Calculated properties

Calculations on the band of the Si-Br stretch of Br bonded to Si (mixed with the motion of the slab's own bonds; 8 modes per cell) on dimerized Si(100) slab (2×1 reconstruction, one terminal Br per dimer atom) (cell covering 1.2 square nanometres) with DFT (PBEsol) (remark: not checked against measurements; less sure, as it couples to atoms that were held) yield an infrared band strength per cell for out-of-plane polarisation of 47 km/mol. With DFT (PBEsol), we obtain for the band of the Si-N stretch of NH2 bonded to Hf and Si (mixed with the motion of the slab's own bonds; one mode per cell) at the reacting site after the step N-H* + Hf(NEtMe)4 → N-Hf(NEtMe)3* + HNEtMe on α-cristobalite SiO2(101) slab bearing 4.9 NH2 per square nanometer of surface (cell covering 1.6 square nanometres) (remark: not checked against measurements; one of several forms of this termination; the product may have lower forms; less sure, as it couples to atoms that were held; rough, from few k-points) an IR intensity per cell summed over both in-plane directions of 180 km/mol.